Simulation summary

At the HSE06 level, tetragonal HfLa₄As₅ [I4, No. 79] shows a density of states within about 0.4 eV of the Fermi level of 0.205 states/eV per atom. At the r²SCAN level, a Be substitutional on Si in A15 V₃Si (1 in 8) shows a density of states within about 0.4 eV of the Fermi level of 1.218 states/eV per atom. At the TM level, hexagonal SnNi₃ shows a density of states within about 0.4 eV of the Fermi level of 0.844 states/eV per atom. At the r²SCAN level, tetragonal GaMn₂Ta [P4/mmm, No. 123] shows a density of states within about 0.4 eV of the Fermi level of 0.614 states/eV per atom, a spin polarisation near the Fermi level of -11.64 % and a largest spin moment on one atom of 2.110 μB. According to TPSS, monoclinic ordered Ba₀.₅Sr₀.₅Si₂ [P2/m, No. 10] has a density of states within about 0.4 eV of the Fermi level of 0.250 states/eV per atom. According to r²SCAN, a neutral Sn-on-Si antisite defect (site 5 of 6) in monoclinic ordered Sn₀.₅Si₁.₅GeC [Pm, No. 6] (32-atom cell) has a density of states within about 0.4 eV of the Fermi level of 0.069 states/eV per atom. At the PBEsol level, orthorhombic Ni₄Zr₃SiGe₃ [Imm2, No. 44] shows a density of states within about 0.4 eV of the Fermi level of 0.450 states/eV per atom and an energy of mixing from Zr3Ni4Ge4 and Zr3Ni4Si4 in the Immm structure of 12.81 meV/atom. According to r²SCAN, orthorhombic W₃Ta₄ [Fmmm, No. 69] has a density of states within about 0.4 eV of the Fermi level of 0.798 states/eV per atom. At the r²SCAN+D3(BJ)+SOC level, orthorhombic InRu₃Sc₂ [Cmmm, No. 65] shows a density of states within about 0.4 eV of the Fermi level of 0.897 states/eV per atom. According to PBEsol, tetragonal TlAg₄Sc₅ [P4/mmm, No. 123] has a density of states within about 0.4 eV of the Fermi level of 0.999 states/eV per atom. According to PBEsol, Y substituting for La in LaNiCu2 [P63/mmc] (12.5% Y) has a density of states within about 0.4 eV of the Fermi level of 0.709 states/eV per atom. At the OFR2 level, monoclinic Mo₁₁Ti [C2/m, No. 12] shows a density of states within about 0.4 eV of the Fermi level of 0.566 states/eV per atom.